Simulation summary

Al3 Os2 (I4/mmm), Os excess of 0.2 at.% / RPBE + transition-state theory with r2SCAN vibrations (remark: the same calculation in r2SCAN missed its lab check on diffusion in compounds; uses lower magnetic states in which it wasn't relaxed; a lower path may exist) / diffusion activation energy Q of Al in the c direction at 300 °C (net atomic transport, not tracer) 3.61 eV / lg D of Al parallel to c at 100 °C, mass-transport diffusivity rather than tracer diffusivity, D in cm² s⁻¹ -49.6 / lg D of Al parallel to c at 300 °C, mass-transport diffusivity rather than tracer diffusivity, D in cm² s⁻¹ -32.6 / lg D of Al parallel to c at 400 °C, mass-transport diffusivity rather than tracer diffusivity, D in cm² s⁻¹ -27.9
HF2⁻-induced splitting of Si(GeH3)(OH)2-GeH3 (SiGe model cluster) at its Si–Ge bond under aqueous conditions, explicit solvation by 3 further H2O, 1 mol dm⁻³ etchant, by an associative mechanism / r2SCAN-D4/SMD//B3LYP-D4 (remark: this method missed its lab check) / ΔG(separated reactants → reactant complex) at 25 °C 5.9 kJ mol⁻¹ / free energy of the Si–F bond-forming transition state TS1 relative to the isolated reactants at 25 °C 47.6 kJ mol⁻¹ / free energy of intermediate 1 (adduct) at 25 °C with respect to the separated reactants 26.8 kJ mol⁻¹ / Gibbs free energy change ΔG on going from the separated reactants to the second TS (Si–Ge scission) at 25 °C 30.1 kJ mol⁻¹ / G_rel of intermediate 2 after bond scission and attachment of a new group to the center (25 °C, reference: separated reactants) 8.4 kJ mol⁻¹ / Gibbs free energy of TS3 (H transfer) relative to the separated reactants at 25 °C 16.0 kJ mol⁻¹